## rutile-type ruthenium dioxide (110)/orthorhombic potassium peroxide (110) contact
r2SCAN+rVV10 with HSE06 band edges results
remark: this method failed a lab check: a barrier's change between two metals on one substrate
electron barrier: 3.32 eV
hole barrier: 0.919 eV